With DD-PBE0, we obtain for ordered Cd0.75Hg0.25S (No. 38) a theoretical band gap of 1.62 eV. With DFT-LDA, we obtain for Hf4Zn2Sn5 (No. 10) a theoretical band gap of 0.00 eV. Calculations on Ga3Sn5 (No. 47) with GGA-PBEsol (remark: doubtful: it relaxed to a cell whose proportions differ from the given one's by over 8%) yield a theoretical band gap of 0.00 eV. With LMBJ, we obtain for Al4SnGeTe2 (No. 82) a theoretical band gap of 1.47 eV. With vdW-DF3-opt2, we obtain for Sr2NbN3 (No. 15) a theoretical band gap of 2.38 eV. With HSE12s, we obtain for MgHg2SSe2 (Cmc21) a theoretical band gap of 1.39 eV. With rev-vdW-DF2, we obtain for ScGeSbSe4 (R3m) (-0.8% biaxial strain in the (0001) plane) a theoretical band gap of 0.00 eV. Calculations on Co4Cu3 (No. 139) with DFT-LDA yield a theoretical band gap of 0.00 eV. With HSE12s, we obtain for Mo4VN4 (No. 87) a theoretical band gap of 0.00 eV. Calculations on SeO2 (No. 135) with HSE06+D3(BJ) yield a theoretical band gap of 5.00 eV. With LAK, we obtain for ZrCo2Sb2 (No. 164) (1.5 GPa) a theoretical band gap of 0.00 eV. With HSE, we obtain for Na2Zn2BiAs (No. 115) a theoretical band gap of 0.00 eV. Calculations on La4SbAs2Te (P2/m) with HSE12 yield a theoretical band gap of 0.00 eV. With LAK, we obtain for HfGa2 (No. 63) a theoretical band gap of 0.00 eV. With HSE, we obtain for AuAlO2 (Pna21) a theoretical band gap of 3.04 eV. Calculations on Ge6Se5Te (No. 12) (2 GPa) with r²SCAN yield a theoretical band gap of 0.00 eV. With HSE, we obtain for TlVF6 (No. 148) a theoretical band gap of 2.88 eV. With DFT-LDA, we obtain for TlZnSbBr6 (P312) a theoretical band gap of 2.40 eV. Calculations on U2Ru2Ga (No. 127) with HSE yield a theoretical band gap of 0.00 eV. With HSE, we obtain for orthorhombic Bi2Se3 (under biaxial strain of +0.75% in the (001) plane) a theoretical band gap of 1.47 eV. As measured, unstrained Bi2Se3 (tetradymite, R-3m) has a band gap of 0.27 eV (298 K). With revPBE0, we obtain for Ca2LaLuCu2Se6 (No. 6) a theoretical band gap of 2.16 eV. Calculations on YN2 (No. 225) with HSE yield a theoretical band gap of 0.00 eV. With optB86b-vdW+SOC, we obtain for RhCuAl2 (P4/mmm) a theoretical band gap of 0.00 eV. With AM05, we obtain for Ba4Hf3TiO12 (No. 38) a theoretical band gap of 2.79 eV. With HSE, we obtain for MgGeP2 (No. 38) a theoretical band gap of 0.00 eV. Experiment gives MgGeP2 (sphalerite, F-43m) a band gap of 2.0 eV. With HSE, we obtain for CaIn2Se4 (No. 111) a theoretical band gap of 2.07 eV. With PBEsol+D3(BJ), we obtain for LaSH (No. 187) (9 GPa) a theoretical band gap of 1.79 eV. Calculations on CaMg5Se6 (C2/m) (+0.8% biaxial strain in the (100) plane) with HSEsol yield a theoretical band gap of 2.90 eV. Calculations on SrLaCu2Ge12 (I4/mmm) (+0.5% biaxial strain in the (100) plane) with GAM yield a theoretical band gap of 0.00 eV. Calculations on Ru4AuGa5 (No. 123) with SG4 yield a theoretical band gap of 0.00 eV. Calculations on post-aragonite CaCO3 with M08-HX yield a theoretical band gap of 9.38 eV. With PBEsol+DMFT, we obtain for FeCo3 (No. 59) (5 GPa) a theoretical band gap of 0.00 eV.